[LDA] cubic PtPdSi [No. 216], -1.5% equibiaxial strain in (001): DOS within ~0.2 eV of EF = 0.342 states/eV per atom, mean carrier speed at the Fermi energy = 8.220 10⁵ m/s
[r²SCAN+rVV10] GeSb2SeTe3 [R3m] (remark: doubtful): DOS within ~0.2 eV of EF = 0.201 states/eV per atom
[revTPSS] monoclinic SnPbSi [No. 8]: DOS within ~0.2 eV of EF = 0.121 states/eV per atom
[AM05] rhombohedral W2Mo3 [No. 166], pressurized to 5 GPa: DOS within ~0.2 eV of EF = 0.769 states/eV per atom
[rSCAN] hexagonal InS [No. 186] (remark: doubtful): DOS within ~0.2 eV of EF = 0.364 states/eV per atom
[rev-vdW-DF2] CaCu5-type LaCu5: DOS within ~0.2 eV of EF = 0.665 states/eV per atom
[MS2] antiperovskite Sc3InC [No. 221] (remark: doubtful): DOS within ~0.2 eV of EF = 0.106 states/eV per atom
[GGA-PBEsol] ScAuGa [P63mc], +1.6% biaxial strain in the (0001) plane: DOS within ~0.2 eV of EF = 0.696 states/eV per atom
[r²SCAN] orthorhombic TiOCl [No. 59], +1.5% equibiaxial strain in (001): DOS within ~0.2 eV of EF = 0.540 states/eV per atom
[r²SCAN] Ni3Pd [P-6m2]: DOS within ~0.2 eV of EF = 1.699 states/eV per atom, mean carrier speed at the Fermi energy = 2.193 10⁵ m/s, spin polarization around the Fermi energy = -81.64 %, maximum site-projected spin moment = 0.821 Bohr magnetons
[GGA-PBE] orthorhombic HfTiSi2 [No. 65]: DOS within ~0.2 eV of EF = 0.524 states/eV per atom
[GGA-PBE] Mn3CoGe4 [R3], at 4 GPa: DOS within ~0.2 eV of EF = 0.598 states/eV per atom, spin polarization around the Fermi energy = -53.55 %, maximum site-projected spin moment = 2.064 Bohr magnetons